QSGW gives trigonal La2O3 (P-3m1) (under 8 GPa pressure) a theoretical band gap of 6.31 eV. Experiment gives La2O3 (P-3m1) at ambient pressure a band gap of 5.4 eV.
r²SCAN gives orthorhombic CuIr2Rh2RuW2 (C222) a formation energy of -0.17 eV/atom.
LDA predicts that trigonal ordered In0.25Ga0.75P (P3m1) (-3.6% biaxial strain parallel to (10-10)) has an energy relative to the unstrained cell of 31.85 meV/atom and a mean in-plane stress, positive in tension of -6.826 GPa.
HSE predicts that Ru2NiPtO8 (Immm) (remark: doubtful) has a volume of 10.3 Å³/atom.
HSE predicts that cubic ordered Al0.75Ga0.25N (P-43m) (remark: doubtful: it includes the strain energy of another functional's geometry) has an energy of mixing from AlN and GaN in the F-43m structure of 0.367 meV/atom.
r²SCAN predicts that CdPbAs2 (P-4m2) has a formation energy of -0.06 eV/atom.
optB86b-vdW predicts that face-centered cubic Pd (-1.5% biaxial strain parallel to (111)) has a theoretical band gap of 0.00 eV. In the lab, unstrained Pd (Fm-3m) shows a band gap of 0 eV (a metal, no gap).
HSE predicts that Nb2CrCu (Fm-3m) (remark: doubtful) has a mean Fermi velocity of 4.627 10⁵ m/s.
GGA-PBEsol gives tetragonal LaPtSi (I41md) a theoretical band gap of 0.00 eV. As measured, LaPtSi (I41md) has a band gap of 0 eV (tI12, a metal, no gap).
MS2 predicts that hexagonal B6GaHf2 (P6/mmm) has a density of states within about 0.2 eV of the Fermi level of 0.174 states/eV per atom.
r²SCAN+rVV10 gives cubic FeIrTiZn (F-43m) (remark: doubtful) a density of states within about 0.2 eV of the Fermi level of 0.907 states/eV per atom, a mean Fermi velocity of 2.711 10⁵ m/s, a spin polarisation near the Fermi level of -43.99 % and a largest spin moment on one atom of 2.496 μB.
HSE gives monoclinic ordered MgGeAs0.5P1.5 (C2) (remark: doubtful: it includes the strain energy of another functional's geometry) an energy of mixing from MgGeP2 and MgGeAs2 in the I-42d structure of 2.621 meV/atom.